Simulation summary

formula & symmetry & method & formation enthalpy [eV/atom] \\
\hline
W2Ta2C3 & C2/m & HSE06 hybrid DFT & -0.38 \\
ordered Cd0.375Zn0.625O & P3m1, No. 156 & r2SCAN+rVV10 & -1.44 \\
MgCd4S2Se3 & R3m, No. 160 & r2SCAN meta-GGA & -0.93 \\
InAl5As3Sb3 & P3m1 & r2SCAN meta-GGA & -0.38 \\
Y3As2 & R-3m, No. 166 & HSE06 hybrid DFT & -1.37 \\
PbMgSSe & P-4m2 & AM05 & -0.73 \\
TaMo6 & R-3m & PET-OMat-S (machine-learned potential) & -0.07 \\
Pd7Sb & Fm-3m, No. 225 & MACE-MPA-0 (machine-learned potential) & -0.23 \\